DFT results

a-SiO2 with 4.1 Si-CH3 groups/nm², etch step (*O)2Si(CH3)2 + HF(g) + NH3(g) → (*O)2SiF(CH3) + CH4(g) + NH3(g) (HF replacing CH3, with NH3 as the proton's relay), fourfold-coordinated Si, initially 1.64/1.65 Å from its O neighbors and 1.84/1.85 Å from its C neighbors, 1.84 Å bond dissociates, 1.45 nm² simulation cell
functional: HSE06-D3(BJ)//r2SCAN+rVV10
remark: not checked against measurements; one patch of a glass that a learned potential made; one site of one small amorphous model
co-adsorption energy of both molecules before reaction (negative if bound): -1.07 eV
reaction energy (from the separated reactants to the separated products, at the best site found): -2.18 eV